First-principles data

| Compound | Space group | Method | Result |
|---|---|---|---|
| CrAg3Ge12Te16 (10-11) surface | R3m | DFT-r2SCAN | surface energy γ 0.3 J m⁻² |
| Nb3BiLi12O16 | R3m | DFT-r2SCAN | volume per atom 10 A^3/atom |
| Ga2Si2O7 | C2/c | DFT-HSE06 | theoretical direct gap Eg^dir 5.98 eV; theoretical band gap including spin-orbit coupling 5.98 eV |
| ScBiY2S6 | Ibca | DFT-r2SCAN | density 4.13 g/cm3; ΔE vs. competing phases 33 meV atom⁻¹; cohesive energy (E_coh) 5.06 eV atom⁻¹ |